crystal & symmetry & system & functional & WF [eV] \\
\hline
TaZrS₄ & P2/m & 2D sheet, N = 2 layers & DFT (PBEsol) & 5.36 \\